Within r2SCAN meta-GGA, Ta6Mn5Ru (space group Immm) is found to have a states at the Fermi level of 0.22 per eV per atom.
Sr3InGaSn2 (space group Imm2, no. 44) was studied in r2SCAN meta-GGA, where its colour CIELAB (L*) equals 74, its colour CIELAB (a*) equals -2, its colour CIELAB (b*) equals -3 and its colour CIELAB (C*) equals 4.
Cs4TlSbCl12 (space group I41/amd) was studied in r2SCAN+rVV10, where its energy above hull equals 0.0 meV/atom, its cohesive energy equals 3.01 eV/atom, its density equals 3.89 g/cm³ and its formation energy with spin-orbit coupling equals -1.673 eV/atom.
Within r2SCAN meta-GGA, Ba3Zn2In9 (space group Immm) is found to have a nearest neighbours (Zn–In) of 2.83 Å, a nearest neighbours (In–In) of 2.98 Å, a nearest neighbours (Ba–Zn) of 3.52 Å and a nearest neighbours (Ba–In) of 3.55 Å.